We ran rev-vdW-DF2 on the reaction Al(N(CH3)2)3Br* → Al(N(CH3)2)3* + Br* on Al-terminated Al3Ti(110) (remark: this method puts whole depositions too far uphill) and found that its ΔE_rxn (species adsorbed separately) is -0.28 eV. When gaseous GaH(AsH3) (name: (arsine)hydridogallium) is calculated with ωB97M-V//ωB97X-D3(BJ), the weight of Ga-centered 4p orbitals in the relaxed anion's excess-electron orbital is 81 %, the weight of H-centered 1s orbitals in the relaxed anion's excess-electron orbital is 9 %, the weight of As-centered 4p orbitals in the relaxed anion's excess-electron orbital is 6 % and the r_rms of the extra electron's orbital in the relaxed anion is 2.6 Å. When B2 RhBe (DFT-r2SCAN optimised crystal structure) is calculated with r2SCAN, the ρ₀ × λ, isotropic constant electron mean free path is 5.48 ×10⁻¹⁶ Ω m². We ran r2SCAN on the recoil ejection of F from the surface of (111) face of silicon with F at a coverage of 5.2 nm⁻² substituting for Cl in an original termination of one Cl per outermost atom (outward normal impulse on the fluorine atom, bound to 1 surface silicon atom and recessed 0.45 Å from the highest atom, 1.15 nm² simulation cell at 0 K) and found that its pre-kick F-Si surface-attachment bond length is 1.61 Å and its initial Bader charge of the F recoil atom is -0.85 e. When the reaction AlEt3 → AlEt2* + Et* (AlEt3 = triethylaluminium) at a full inhibitor layer of butanethiol (bound by BuSH → C4H9S* + ½ H2; 5.9 per nm²), less one molecule per cell, on bare Mo(110) (1.54 nm² cell, gas at 10 Pa) is calculated with transition-state theory on rev-vdW-DF2//r²SCAN+rVV10 (remark: not checked against measurements; from a constrained structure, not a true saddle; the inhibitors move aside, over an unknown barrier; the top may be a constrained point on the way into the layer; with estimated vibrations), the log10 of the net rate per site in s⁻¹ at 150 °C, for this reaction in the absence of competing ones is -36.5, the log10 of the net rate per site in s⁻¹ at 250 °C, for this reaction in the absence of competing ones is -30.0 and the log10 of the net rate per site in s⁻¹ at 350 °C, for this reaction in the absence of competing ones is -25.5. We ran r²SCAN+rVV10 on monoclinic (P21/c) Hf0.5Zr0.5O2 with Sb on 18.8% of the cation sites and compensating vacancies on 4.69% of the O sites (stress-free, one quasi-random Hf13Zr13Sb6O61 cell) and found that its mean Z* of Sb is 4.12 e, its mean Z* of Hf is 5.24 e, its mean Z* of Zr is 5.39 e and its mean Z* of O is -2.67 e. When a zinc-on-nickel substitution (Zn(Ni)) in orthorhombic nickel monosilicide in Pnma, no. 62 is calculated with RPBE (remark: not checked against measurements), the defect formation energy relative to the lowest-energy Zn site at the Ni-rich limit where a native defect becomes spontaneous is 2.78 eV, the defect formation energy relative to the lowest-energy Zn site at the Si-rich limit where a native defect becomes spontaneous is 0.00 eV and the ΔEf relative to the most stable Zn site (midpoint chemical potentials) is 0.91 eV. We ran r²SCAN+rVV10//rev-vdW-DF2 on CH3CN adsorbed on TiN(100) exposing both N and Ti atoms (remark: the same calculation in rev-vdW-DF2 missed its lab check on binding energies) and found that its Gibbs adsorption energy within the harmonic approximation at 200 °C and 10 Pa is 0.36 eV, its Gibbs adsorption energy within the harmonic approximation at 300 °C and 10 Pa is 0.58 eV and its Gibbs adsorption energy within the harmonic approximation at 400 °C and 10 Pa is 0.79 eV.